[LAK on r²SCAN geometries] amorphous InGaZnO_x (In/Ga/Zn molar ratio 5/1/3), O atom (bonded to 3 In and 1 Ga; to 2 In and 1 Ga without the defect; 2.68 Å from the defect) at an O vacancy (charge 0; the missing O was bonded to 2 In and 1 Zn; nearest metals In at 1.4 Å, In at 2.1 Å, Zn at 2.2 Å, In at 3.2 Å and Zn at 3.3 Å) (remark: such values missed their lab check; a learned potential made the glass): quadrupole coupling C_Q of ¹⁷O = -3.13 MHz